Calculated properties

Ruddlesden-Popper phase Sr2TiO4, (001)-oriented film under +0.5% biaxial strain, space group I4/mmm, axes of the ideal Ruddlesden-Popper cell with a ≤ b by PBEsol on r2SCAN+rVV10 geometries (remark: not checked against measurements) → mean Born effective charge of O along a -2.93 e, mean Born effective charge of O along b -2.93 e, mean Born effective charge of O along c -2.66 e
SrSnO3 perovskite, SG Pnma, σij = 0, pseudocubic a ≤ b ≤ c by PBEsol on r2SCAN+rVV10 geometries (remark: not checked against measurements) → mean Born effective charge of O along a -2.26 e, mean Born effective charge of O along b -2.28 e, mean Born effective charge of O along c -2.28 e
anatase TiO2 with 4 Al for Ti and 2 O vacancies in 12 formula units, one quasi-random cell, stress-free, space group P1, the ideal anatase cell's axes a ≤ b by PBEsol on r2SCAN+rVV10 geometries (remark: not checked against measurements) → mean Born effective charge of O along a -2.47 e, mean Born effective charge of O along b -2.17 e, mean Born effective charge of O along c -2.39 e
a (001) superlattice of rock-salt SrO and BaO, 2 and 1 cation planes in turn, stress-free, space group I4/mmm, pseudocubic axes a ≤ b by PBEsol on r2SCAN+rVV10 geometries (remark: not checked against measurements) → mean Born effective charge of O along a -2.56 e, mean Born effective charge of O along b -2.56 e, mean Born effective charge of O along c -2.54 e
(Gd + F)-doped rutile TiO2 (8-f.u. cell, 1 Ti replaced with Gd, 1 O replaced with F), lowest in energy of the arrangements tried, relaxed to σij = 0, P1 space group, indexed on the ideal rutile cell with a ≤ b by PBEsol on r2SCAN+rVV10 geometries (remark: not checked against measurements) → mean Born effective charge of O along a -2.78 e, mean Born effective charge of O along b -2.79 e, mean Born effective charge of O along c -3.30 e, mean Born effective charge of F along a -1.56 e, mean Born effective charge of F along b -1.54 e, mean Born effective charge of F along c -1.88 e
TiO2:Zr (rutile, 1 Zr_Ti in 16 f.u.), stress-free, space group Fmmm, the ideal rutile cell's axes a ≤ b by PBEsol on r2SCAN+rVV10 geometries (remark: not checked against measurements; its symmetry isn't settled) → mean Born effective charge of O along a -3.12 e, mean Born effective charge of O along b -3.12 e, mean Born effective charge of O along c -3.78 e
coherent rutile TiO2/SiO2 multilayer with periodic (100) stacking, alternating 3 and 1 cation planes, zero stress, space group P2/m, ideal rutile axes by PBEsol on r2SCAN+rVV10 geometries (remark: not checked against measurements) → mean Born effective charge of O along a -2.69 e, mean Born effective charge of O along b -2.66 e, mean Born effective charge of O along c -3.39 e
Ruddlesden-Popper phase Sr2ZrO4, P42/ncm, zero stress, ideal RP cell axes, a ≤ b by PBEsol on r2SCAN+rVV10 geometries (remark: not checked against measurements) → mean Born effective charge of O along a -2.64 e, mean Born effective charge of O along b -2.64 e, mean Born effective charge of O along c -2.56 e
GdScO3 perovskite, (001) film at +3% biaxial strain, space group Cc, pseudocubic axes a ≤ b by PBEsol on r2SCAN+rVV10 geometries (remark: not checked against measurements) → mean Born effective charge of O along a -2.61 e, mean Born effective charge of O along b -2.61 e, mean Born effective charge of O along c -2.63 e
layered perovskite Sr3Ti2O7 (Ruddlesden-Popper) with 2 K in place of Sr and 2 Ta in place of Ti for every 2 formula units, lowest arrangement found, stress-free, space group C2, the ideal Ruddlesden-Popper cell's axes a ≤ b by PBEsol on r2SCAN+rVV10 geometries (remark: not checked against measurements) → mean Born effective charge of O along a -2.91 e, mean Born effective charge of O along b -2.91 e, mean Born effective charge of O along c -2.53 e
rock-salt MgO with 1 Be for Mg in 16 formula units, (111) film clamped to the lattice of TiN, space group Cm, pseudocubic axes a ≤ b ≤ c by PBEsol on r2SCAN+rVV10 geometries (remark: not checked against measurements) → mean Born effective charge of O along a -1.97 e, mean Born effective charge of O along b -1.97 e, mean Born effective charge of O along c -1.97 e
SrTiO3 in the perovskite structure with 1 La and 1 Al substituting for Sr and Ti, respectively, per 4 f.u., lowest arrangement found, (111) film at 0% biaxial strain, space group P1, pseudocubic axes a ≤ b ≤ c by PBEsol on r2SCAN+rVV10 geometries (remark: not checked against measurements; for one orientation of the dopants) → mean Born effective charge of O along a -2.90 e, mean Born effective charge of O along b -2.97 e, mean Born effective charge of O along c -2.97 e
a (001) superlattice of rutile TiO2 and SnO2, 7 and 1 cation planes in turn, stress-free, space group Pmna, the ideal rutile cell's axes a ≤ b by PBEsol on r2SCAN+rVV10 geometries (remark: not checked against measurements) → mean Born effective charge of O along a -2.95 e, mean Born effective charge of O along b -2.95 e, mean Born effective charge of O along c -3.53 e